Simulation summary

CO2 on clean Rh(111), associative (non-dissociative) adsorption at 1.01 nm⁻² by rev-vdW-DF2 → shortest C_ads–Rh_surf bond distance 2.06 Å